hexagonal Ti2InB [P63/mmc] was studied in PBEsol, where its mass density equals 5.816 g/cm3, its average distance from each atom to its closest neighbor equals 2.397 Å, its cell length a equals 3.190 Å, its c-axis lattice parameter equals 14.34 Å and its average distance from the B site to its 6 nearest neighbors equals 2.184 Å.
Within r²SCAN, alpha-Sn [Fd-3m] (-1% biaxial strain in the (001) plane) is found to have a mass density of 5.626 g/cm3, an average distance from each atom to its closest neighbor of 2.834 Å, a minimum distance from Sn to its nearest neighbors of 2.834 Å, a largest Sn–ligand distance in the first coordination shell of 2.834 Å and a lattice strain Δd/d_0 of the (001) planes of 0.933 %. Measurements on unstrained Sn (grey, diamond, Fd-3m) find a density of 5.75 g/cm³ (298 K).
Within PBEsol, CsBiSe2 [R-3m] is found to have a mass density of 6.266 g/cm3, an average distance from each atom to its closest neighbor of 3.106 Å, a cell length a of 4.300 Å, a c-axis lattice parameter of 24.82 Å and an average distance from the Cs site to its 6 nearest neighbors of 3.538 Å.
InBNSb [R3m] was studied in PBEsol, where its mass density equals 6.353 g/cm3, its average distance from each atom to its closest neighbor equals 1.885 Å, its cell length a equals 3.617 Å, its c-axis lattice parameter equals 18.09 Å and its average first-shell bond length around the B site equals 1.516 Å.
rocksalt strontium selenide [Fm-3m] (ε_biax = +1.5% in the (001) plane) was studied in PBEsol, where its mass density equals 4.516 g/cm3, its average distance from each atom to its closest neighbor equals 3.089 Å, its minimum distance from Sr to its nearest neighbors equals 3.089 Å, its largest Sr–ligand distance in the first coordination shell equals 3.149 Å and its lattice strain Δd/d_0 of the (001) planes equals -0.407 %. In experiments on unstrained SrSe (Fm-3m), the density is 4.54 g/cm³.
Within PBEsol, cubic boron arsenide (ε_biax = -2.4% in the (001) plane) is found to have a mass density of 5.404 g/cm3, an average distance from each atom to its closest neighbor of 2.046 Å, a minimum distance from B to its nearest neighbors of 2.046 Å, a largest B–ligand distance in the first coordination shell of 2.046 Å and a lattice strain Δd/d_0 of the (001) planes of 1.257 %. Experiment gives unstrained BAs (F-43m) a density of 5.22 g/cm³.
Within PBEsol, cubic AgMgPdSn [F-43m] is found to have a mass density of 8.480 g/cm3, an average distance from each atom to its closest neighbor of 2.832 Å, a cell length a of 6.541 Å and an average distance from the Ag site to its 8 nearest neighbors of 2.832 Å.
Within PBEsol, cubic Be3HgTe4 [P-43m] is found to have a mass density of 6.133 g/cm3, an average distance from each atom to its closest neighbor of 2.504 Å, a cell length a of 5.846 Å, a mean interatomic distance between mercury and its 4 nearest neighbouring atoms of 2.732 Å and a mean interatomic distance between beryllium and its 4 nearest neighbouring atoms of 2.472 Å.
AgTaO3 [R-3c] was studied in PBEsol, where its mass density equals 9.347 g/cm3, its average distance from each atom to its closest neighbor equals 2.066 Å, its cell length a equals 5.477 Å, its c-axis lattice parameter equals 13.82 Å and its average distance from the Ag site to its 6 nearest neighbors equals 2.590 Å. When AgTaO3 (perovskite type) is measured, the density is 9.244 g/cm³ (X-ray cell volume).
β-tungsten monoboride [Cmcm] was studied in PBEsol, where its mass density equals 15.75 g/cm3, its average distance from each atom to its closest neighbor equals 2.087 Å, its cell length a equals 3.151 Å, its b equals 8.440 Å, its c-axis lattice parameter equals 3.087 Å and its average distance from the W site to its 7 nearest neighbors equals 2.348 Å. As measured, WB (Cmcm) has a density of 16 g/cm³ (β) and a = 3.19 Å (oC8, on the paper's own axes).
Within PBEsol, zircon-type YAsO4 [I41/amd] is found to have a mass density of 4.815 g/cm3, an average distance from each atom to its closest neighbor of 1.805 Å, a cell length a of 7.064 Å, a c-axis lattice parameter of 6.298 Å and a mean interatomic distance between arsenic and its 4 nearest neighbouring atoms of 1.709 Å. In experiments on it, the density is 4.866 g/cm³ (chernovite, single crystal, calculated from X-ray cell) and a = 7.044, c = 6.248 Å (zircon).
Within PBEsol, Be2TeSe [P-4m2] is found to have a mass density of 4.789 g/cm3, an average distance from each atom to its closest neighbor of 2.299 Å, a mean interatomic distance between tellurium and its 4 nearest neighbouring atoms of 2.396 Å and a mean interatomic distance between selenium and its 4 nearest neighbouring atoms of 2.267 Å.